Computed values

crystal, case, method, remark, free-surface segregation energy from a substitutional site in bulk Al (negative if bound) (solute left where the cleavage finds it) [eV]
Bi impurity at the Σ5 (210)[001] symmetric tilt grain boundary in face-centered cubic Al, areal solute density 1/0.89 nm⁻², r²SCAN, not checked against measurements, -2.64